First-principles data

1. SnGeSeTe, 2D form, uniaxially strained by +3% along a shortest lattice vector: rev-vdW-DF2 (remark: doubtful) electron affinity χ 4.2 eV